a bilayer of α-In2Se3-type In2Te3 (fourfold side up) on α-In2Se3-type In2Te3 (fourfold side down) in AbBcA AcBbA stacking, sites lettered from the bottom, anions in capitals by HSE06-D3(BJ) on r2SCAN+rVV10 geometries (remark: not checked against measurements; a layer's own planes slip at some shifts, so it may keep its form only by symmetry; sensitive to the layer spacing, which this method didn't relax) -> total energy minus that of the AbBcA BaCcB-stacked structure 219.75 meV per unit cell
bilayer of α-In2Se3-type Al2Te3 (fourfold side up) on α-In2Se3-type Al2Te3 (fourfold side down) with its upper layer shifted 1/6 of the cell's long diagonal from AbBcA AcBbA stacking, sites lettered from the bottom, anions in capitals, AbBcA BaCcB is at 1/3 by r2SCAN+rVV10 (remark: not checked against measurements) -> total energy minus that of the AbBcA BaCcB-stacked structure 51.43 meV per unit cell, vertical distance between the nearest atomic planes of adjacent layers 3.870 Å, change in electrostatic potential from the bottom vacuum to the top vacuum 18.3 mV